| crystal | space group | system | functional | remark | result |
|---|---|---|---|---|---|
| HgCd2S2Te | Imm2, #44 | (010) plane strained biaxially by -1.5% | PET-OMat-S (machine-learned potential) | without LO-TO splitting | highest-frequency Γ mode without LO–TO splitting 261 1/cm |
| HfSiSe4 | I41/amd | - | hybrid DFT (HSE06) | - | heat of formation -0.8 eV/atom |
| CuSiAsS | R3m, #160 | - | SevenNet-0 (machine-learned potential) | - | volume per atom 20 Å³/atom |
| ZnHgCdSe3 | Cm, #8 | - | rVV10 | doubtful: it includes the strain energy of another functional's geometry | mixing energy relative to Hg2ZnSe3 and Cd2ZnSe3 in the P3m1 structure 1.823 meV per atom |